DFT results

## Sc3ZnAl2 intermetallic [P4/mmm], (110)-oriented surface, thickness t = 9.3 Å
HSE06 results
density of states within about 0.2 eV of the Fermi level: 0.467 states/eV per atom